Calculated properties

r²SCAN+rVV10 gives monoclinic Bi₂₅O₂₄Cl₂₇ in Pm, No. 6 a computed band gap of 2.71 eV.